DFT results

AuCu3-type YbSn₃ was studied in r2SCAN, where its electric field gradient Vzz at Yb equals 0.00 ×10²¹ V/m², its electric field gradient Vzz at Sn equals 14.3 ×10²¹ V/m² and its asymmetry parameter η of the Sn EFG tensor equals 0.00.
Within r2SCAN, Pd5Ge (C2/m) is found to have an electric field gradient Vzz at Ge of 3.89 ×10²¹ V/m², an asymmetry parameter η of the Ge EFG tensor of 0.67, an absolute value of the nuclear quadrupole coupling constant of germanium of 18.4 MHz and a highest NQR transition frequency for Ge of 2.96 MHz.
Within r2SCAN+rVV10, CsAgPaTe₄ (P2₁/m) is found to have an electric field gradient Vzz at Cs of 2.98 ×10²¹ V/m², an asymmetry parameter η of the Cs EFG tensor of 0.54, an absolute value of the nuclear quadrupole coupling constant of cesium of 0.247 MHz, a highest NQR transition frequency for Cs of 0.051 MHz, an electric field gradient Vzz at Ag of -7.25 ×10²¹ V/m² and an asymmetry parameter η of the Ag EFG tensor of 0.72.
Ba₄Ga(CN₂)N₃ (P2₁/c) was studied in r2SCAN, where its electric field gradient Vzz at Ga equals 20.7 ×10²¹ V/m², its asymmetry parameter η of the Ga EFG tensor equals 0.14, its absolute value of the nuclear quadrupole coupling constant of gallium equals 85.6 MHz, its highest NQR transition frequency for Ga equals 42.9 MHz, its electric field gradient Vzz at C equals -3.82 ×10²¹ V/m² and its asymmetry parameter η of the C EFG tensor equals 0.03.
Within r2SCAN, K₃NaOsO₆ (R3̄c) is found to have an electric field gradient Vzz at K of -1.89 ×10²¹ V/m², an asymmetry parameter η of the K EFG tensor of 0.67, an absolute value of the nuclear quadrupole coupling constant of potassium of 2.75 MHz, a highest NQR transition frequency for K of 1.48 MHz, an electric field gradient Vzz at Na of -1.58 ×10²¹ V/m² and an asymmetry parameter η of the Na EFG tensor of 0.00.
Within r2SCAN, Y4O (Pm-3m) is found to have an electric field gradient Vzz at O of -1.13 ×10²¹ V/m², an asymmetry parameter η of the O EFG tensor of 0.00, an absolute value of the nuclear quadrupole coupling constant of oxygen of 0.697 MHz and a highest NQR transition frequency for O of 0.209 MHz.
Within r2SCAN+rVV10, K₄AgBr₆ (P4/mnc) is found to have an electric field gradient Vzz at K of -1.27 ×10²¹ V/m², an asymmetry parameter η of the K EFG tensor of 0.39, an absolute value of the nuclear quadrupole coupling constant of potassium of 1.86 MHz, a highest NQR transition frequency for K of 0.952 MHz, an electric field gradient Vzz at Ag of 5.41 ×10²¹ V/m² and an asymmetry parameter η of the Ag EFG tensor of 0.00.
Within r2SCAN, Hf₆MnSb₂ (P6̄2m) is found to have an electric field gradient Vzz at Mn of 2.88 ×10²¹ V/m², an asymmetry parameter η of the Mn EFG tensor of 0.07, an absolute value of the nuclear quadrupole coupling constant of manganese of 23.0 MHz, a highest NQR transition frequency for Mn of 6.88 MHz, an electric field gradient Vzz at Sb of -0.58 ×10²¹ V/m² and an asymmetry parameter η of the Sb EFG tensor of 0.29.
Within r2SCAN+rVV10, NbOI2 (C2) is found to have an electric field gradient Vzz at Nb of -18.8 ×10²¹ V/m², an asymmetry parameter η of the Nb EFG tensor of 0.16, an absolute value of the nuclear quadrupole coupling constant of niobium of 145 MHz, a highest NQR transition frequency for Nb of 24.1 MHz, an electric field gradient Vzz at O of -2.52 ×10²¹ V/m² and an asymmetry parameter η of the O EFG tensor of 0.03.
Within r2SCAN, TaVFe4 (F-43m) is found to have an electric field gradient Vzz at Ta of 0.00 ×10²¹ V/m², an electric field gradient Vzz at V of 0.00 ×10²¹ V/m², an electric field gradient Vzz at Fe of -4.90 ×10²¹ V/m² and an asymmetry parameter η of the Fe EFG tensor of 0.00.
Within r2SCAN+rVV10, CsSmS₂ (R3̄m) is found to have an electric field gradient Vzz at Cs of -16.3 ×10²¹ V/m², an asymmetry parameter η of the Cs EFG tensor of 0.00, an absolute value of the nuclear quadrupole coupling constant of cesium of 1.35 MHz, a highest NQR transition frequency for Cs of 0.289 MHz, an electric field gradient Vzz at S of -0.09 ×10²¹ V/m² and an asymmetry parameter η of the S EFG tensor of 0.00.
Ag2Mg2TeO6 (C2/m) was studied in r2SCAN, where its electric field gradient Vzz at Ag equals -18.7 ×10²¹ V/m², its asymmetry parameter η of the Ag EFG tensor equals 0.07, its electric field gradient Vzz at Mg equals 1.12 ×10²¹ V/m², its asymmetry parameter η of the Mg EFG tensor equals 0.24, its absolute value of the nuclear quadrupole coupling constant of magnesium equals 5.40 MHz and its highest NQR transition frequency for Mg equals 1.60 MHz.
Within r2SCAN, Sr2CuAgN (P4/mmm) is found to have an electric field gradient Vzz at Sr of -15.2 ×10²¹ V/m², an asymmetry parameter η of the Sr EFG tensor of 0.32, an absolute value of the nuclear quadrupole coupling constant of strontium of 112 MHz, a highest NQR transition frequency for Sr of 18.5 MHz, an electric field gradient Vzz at Cu of -8.42 ×10²¹ V/m² and an asymmetry parameter η of the Cu EFG tensor of 0.00.
Ca₂Ir₁₂P₇ (P3̄) was studied in r2SCAN, where its electric field gradient Vzz at Ca equals -0.05 ×10²¹ V/m², its asymmetry parameter η of the Ca EFG tensor equals 0.00, its absolute value of the nuclear quadrupole coupling constant of calcium equals 0.052 MHz and its highest NQR transition frequency for Ca equals 0.011 MHz.
Within r2SCAN+rVV10, KCaPrCl6 (P-31c) is found to have an electric field gradient Vzz at K of 0.38 ×10²¹ V/m², an asymmetry parameter η of the K EFG tensor of 0.00, an absolute value of the nuclear quadrupole coupling constant of potassium of 0.560 MHz, a highest NQR transition frequency for K of 0.280 MHz, an electric field gradient Vzz at Ca of 0.33 ×10²¹ V/m² and an asymmetry parameter η of the Ca EFG tensor of 0.00.
Within r2SCAN, Sc₈C₃OSe₄ (R3̄m) is found to have an electric field gradient Vzz at C of -0.17 ×10²¹ V/m², an asymmetry parameter η of the C EFG tensor of 0.41, an electric field gradient Vzz at O of -0.76 ×10²¹ V/m², an asymmetry parameter η of the O EFG tensor of 0.00, an absolute value of the nuclear quadrupole coupling constant of oxygen of 0.472 MHz and a highest NQR transition frequency for O of 0.142 MHz.
Cs₂PaUS₆ (Fm3̄m) was studied in r2SCAN+rVV10, where its electric field gradient Vzz at Cs equals 0.00 ×10²¹ V/m², its electric field gradient Vzz at U equals 0.00 ×10²¹ V/m², its electric field gradient Vzz at S equals 0.164 ×10²¹ V/m², its asymmetry parameter η of the S EFG tensor equals 0.00, its absolute value of the nuclear quadrupole coupling constant of sulfur equals 0.276 MHz and its highest NQR transition frequency for S equals 0.138 MHz.
Y₂NiRhO₆ (C2/m) was studied in r2SCAN+U, where its electric field gradient Vzz at Y equals -9.30 ×10²¹ V/m², its asymmetry parameter η of the Y EFG tensor equals 0.56, its electric field gradient Vzz at Ni equals 4.10 ×10²¹ V/m², its asymmetry parameter η of the Ni EFG tensor equals 0.39, its absolute value of the nuclear quadrupole coupling constant of nickel equals 16.1 MHz and its highest NQR transition frequency for Ni equals 8.24 MHz.
Within r2SCAN, LaYZn2In2 (P-3m1) is found to have an electric field gradient Vzz at La of -4.58 ×10²¹ V/m², an asymmetry parameter η of the La EFG tensor of 0.00, an absolute value of the nuclear quadrupole coupling constant of lanthanum of 22.8 MHz, a highest NQR transition frequency for La of 4.89 MHz, an electric field gradient Vzz at Y of -2.13 ×10²¹ V/m² and an asymmetry parameter η of the Y EFG tensor of 0.00.
SrY3In2 (Pmc21) was studied in r2SCAN, where its electric field gradient Vzz at Sr equals 2.35 ×10²¹ V/m², its asymmetry parameter η of the Sr EFG tensor equals 0.19, its absolute value of the nuclear quadrupole coupling constant of strontium equals 17.3 MHz and its highest NQR transition frequency for Sr equals 2.88 MHz.
TlNbH2Cl8 (P-1) was studied in r2SCAN+rVV10, where its electric field gradient Vzz at Tl equals -2.46 ×10²¹ V/m², its asymmetry parameter η of the Tl EFG tensor equals 0.74, its electric field gradient Vzz at Nb equals 3.05 ×10²¹ V/m², its asymmetry parameter η of the Nb EFG tensor equals 0.73, its absolute value of the nuclear quadrupole coupling constant of niobium equals 23.6 MHz and its highest NQR transition frequency for Nb equals 3.76 MHz.
MoO₃ (P6₃/m) was studied in r2SCAN, where its electric field gradient Vzz at Mo equals 5.34 ×10²¹ V/m², its asymmetry parameter η of the Mo EFG tensor equals 0.94, its absolute value of the nuclear quadrupole coupling constant of molybdenum equals 2.84 MHz and its highest NQR transition frequency for Mo equals 0.759 MHz.
Within r2SCAN+rVV10, C16H16O4S (P-1) is found to have an electric field gradient Vzz at S of 17.5 ×10²¹ V/m², an asymmetry parameter η of the S EFG tensor of 0.72, an absolute value of the nuclear quadrupole coupling constant of sulfur of 29.4 MHz and a highest NQR transition frequency for S of 15.9 MHz.
SrAg₂GaS₄ (I4̄2m) was studied in r2SCAN, where its electric field gradient Vzz at Ga equals 0.71 ×10²¹ V/m², its asymmetry parameter η of the Ga EFG tensor equals 0.00, its absolute value of the nuclear quadrupole coupling constant of gallium equals 2.92 MHz, its highest NQR transition frequency for Ga equals 1.46 MHz, its electric field gradient Vzz at S equals -10.5 ×10²¹ V/m² and its asymmetry parameter η of the S EFG tensor equals 0.18.